First-principles data

YTlTe4 (space group P4/nbm) was studied in DFT-r2SCAN, where its density equals 6.57 g/cm³, its energy above competing phases equals 17 meV/atom and its cohesive energy equals 3.37 eV/atom.

Within DFT-r2SCAN, Sc2La2O (space group P4/mmm) is found to have a density of 5.27 g/cm³, an energy above competing phases of 3 meV/atom, a cohesive energy of 5.03 eV/atom and a states at Fermi level of 0.65 per eV per atom.

ordered Mg0.25Cd0.75 (space group P63/mmc) was studied in DFT (LDA), where its density equals 7.69 g/cm³, its energy above competing phases equals -9 meV/atom and its states at Fermi level equals 0.28 per eV per atom.

Within DFT-r2SCAN, Ga4Bi2O9 (space group P21212) is found to have a density of 7.12 g/cm³, an energy above competing phases of -21 meV/atom and a cohesive energy of 4.57 eV/atom.

Within r²SCAN+rVV10, SnBaSb2 (space group Pnma) is found to have a density of 5.96 g/cm³, an energy above competing phases of 93 meV/atom, a cohesive energy of 3.41 eV/atom and a states at Fermi level of 0.10 per eV per atom.

Within DFT-r2SCAN, Bi2Pd3 (space group Ibam) is found to have a density of 11.86 g/cm³, an energy above competing phases of 17 meV/atom, a cohesive energy of 3.62 eV/atom and a states at Fermi level of 0.36 per eV per atom.

Zr5As2Te4 (space group R-3m) was studied in DFT-r2SCAN, where its density equals 6.75 g/cm³, its energy above competing phases equals 22 meV/atom, its cohesive energy equals 5.08 eV/atom and its states at Fermi level equals 0.28 per eV per atom.

Mn2AlCr3Se8 (space group R-3m) was studied in DFT-r2SCAN, where its density equals 5.06 g/cm³, its energy above competing phases equals 7 meV/atom and its cohesive energy equals 3.83 eV/atom.

Within DFT-r2SCAN, Au3Si (space group R-3m) (ISPIN = 1) is found to have a density of 11.58 g/cm³, a cohesive energy of 3.63 eV/atom and a states at Fermi level of 0.346 per eV per atom.

Within DFT-r2SCAN, Sn7Ti3O20 (space group Cmmm) is found to have a density of 6.18 g/cm³, an energy above competing phases of 30 meV/atom and a cohesive energy of 5.40 eV/atom.

Sc5SbSe4 (space group R-3m) was studied in r²SCAN+rVV10, where its density equals 5.22 g/cm³, its energy above competing phases equals 37 meV/atom, its cohesive energy equals 5.15 eV/atom and its states at Fermi level equals 0.53 per eV per atom.

Within DFT-r2SCAN, Zr5SrO11 (space group Cmcm) is found to have a density of 4.76 g/cm³, an energy above competing phases of 66 meV/atom and a cohesive energy of 7.25 eV/atom.

Cu2Ni3Se8 (space group C2/m) was studied in DFT-PBEsol, where its density equals 6.71 g/cm³, its energy above competing phases equals 31 meV/atom and its states at Fermi level equals 0.44 per eV per atom.

Y6CoBi2 (space group P-62m) was studied in DFT-r2SCAN, where its density equals 6.63 g/cm³, its energy above competing phases equals 17 meV/atom, its cohesive energy equals 4.33 eV/atom and its states at Fermi level equals 0.54 per eV per atom.

Within DFT-r2SCAN, Mg6Se5S (space group P31m) is found to have a density of 3.09 g/cm³, an energy above competing phases of 6 meV/atom and a cohesive energy of 3.66 eV/atom.

Pd3Pt2 (space group I4/mmm) was studied in DFT-PBEsol, where its density equals 16.03 g/cm³, its energy above competing phases equals 13 meV/atom and its states at Fermi level equals 2.05 per eV per atom.